We ran r2SCAN+rVV10 on ordered InSe$_{0.5}$S$_{0.5}$ in R3m, rhombohedral and found that its energy of formation is -0.69 eV/atom.
We ran r2SCAN+D4 on TeSbBr in P3m1 and found that its energy of formation is -0.49 eV/atom.
We ran PET-OMAD-S (machine-learned potential) on SnCd$_3$Te$_4$ in I$\bar{4}$2m, tetragonal and found that its energy of formation is -0.24 eV/atom.
We ran PBEsol on Zr3Ir6Fe2Co in C2/m and found that its energy of formation is -0.51 eV/atom.
We ran AM05+SOC on ordered Mg$_{0.5}$Cd$_{0.5}$SiSb$_2$ in I$\bar{4}$, tetragonal (remark: doubtful: it includes the strain energy of another functional's geometry) and found that its energy of formation is 0.04 eV/atom.
When RbBiTe2 in R-3m is calculated with PBEsol, the energy of formation is -0.60 eV/atom.
We ran HSE06+D3(BJ) on BiSc$_3$S$_2$Te$_4$ in R3m, rhombohedral and found that its energy of formation is -1.28 eV/atom.
We ran OFR2 on CsRbAuBr in F-43m and found that its energy of formation is -1.09 eV/atom.
We ran LDA on gallium trihydride in Immm, orthorhombic and found that its energy of formation is 0.23 eV/atom.
When Nb3MoCN2 in Imm2 is calculated with HSE06, the energy of formation is -0.80 eV/atom.
We ran LDA on ordered Sn$_{0.6}$Ge$_{0.1}$Si$_{0.3}$ in R3m, rhombohedral (remark: doubtful: it includes the strain energy of another functional's geometry) and found that its energy of formation is 0.14 eV/atom.
When PbSi$_7$C$_8$ in F$\bar{4}$3m, cubic is calculated with PBEsol, the energy of formation is 0.05 eV/atom.